Simulation summary

- Bi4Sb4Te11Se [Pm]: r2SCAN+D3(BJ) (remark: doubtful: the gap is so narrow that the bands may be inverted) mean electron effective mass 0.24 m_e
- Pb4SO3, sheet: DFT-PBEsol mean electron effective mass 0.40 m_e
- Al3P2As [Pmn21]: DFT-PBE (remark: doubtful) mean electron effective mass 0.33 m_e
- SbScSe2Te [R3m], atomically thin sheet, 1L: PBE+D3(BJ) mean electron effective mass 0.12 m_e